Computed values

optB88-vdW//rev-vdW-DF2 run on the reaction SiBr2Cl* → SiBrCl* + Br* on Sc/Si-terminated ScSi(010) (axes c < a < b) (remark: the same calculation in rev-vdW-DF2 missed its lab check; the saddle has no imaginary mode on a rigid slab; the barrier may be too low, as DFT didn't follow the whole path) finished: activation barrier from the adsorbed reactant = 0.00 eV
harmonic transition-state theory on r²SCAN+rVV10//rev-vdW-DF2 run on reaction Ir(MeCp)(cod)* → Ir(cyclo[CCH2CH2CHCHCH2CH2CH])(MeCp)* + H* on Ir(111) precovered with 3.7 N per nm², 1.61 nm² cell, cod: 1,5-cyclooctadiene (remark: the same calculation in rev-vdW-DF2 missed its lab check on clean surfaces' barriers; any barrier to entering the layer is left out) finished: log10 of the reaction probability per collision from the gas (300 °C, if the layer doesn't block it) = 0.0
r²SCAN-D4//rev-vdW-DF2 run on solid Lu(C14H26NO2)3 (C14H26NO2 has SMILES COCCN=C(C=C([O-])C(C)(C)C)C(C)(C)C), molecular solid, P21/c, 4 f.u. per primitive cell, assumed isostructural with the erbium analogue (remark: the same calculation in rev-vdW-DF2 missed its lab check on differences between like compounds) finished: static sublimation energy (no vibrations) = 159.9 kJ/mol, sublimation enthalpy at 298 K (estimated as the static energy minus 2RT) = 154.9 kJ/mol, D4 dispersion part of the static sublimation energy = 124.8 kJ/mol
PBE0-D3(BJ)//ωB97X-D3(BJ) run on the gas-phase oxidative addition Rh(EtCp) + CH4 → RhH(EtCp)(CH3) (remark: the same calculation in ωB97M-V missed its lab check on activation energies) finished: transition-state enthalpy at 298 K (relative to the separated reactants, singlet path, step 2 of 2) = -3.9 kJ/mol